Calculations on the reaction N-H* + HBpin → N-B(pin)* + H2 (HBpin = pinacolborane) on amorphous Si3N4 with 4.3×10¹⁴ cm⁻² NH2 and 4.3×10¹⁴ cm⁻² NH (supercell area of 1.16 nm²) with r2SCAN+rVV10 (remark: its edge-sharing tetrahedra may be unusually reactive; one patch of a glass that a learned potential made; the slab has a lower form) yield a d_B-N (new bond, product state) of 1.40 Å.

Calculations on the reaction N-H* + BCl3 → N-BCl2* + HCl (first ligand exchange) on Si(100)-2×1 surface with one NH2 and one H per dimer and all NH2 groups aligned on one side of the row (simulation cell of area 1.18 nm²) with r2SCAN+rVV10 yield a length of the new boron–nitrogen bond in the reaction product of 1.39 Å.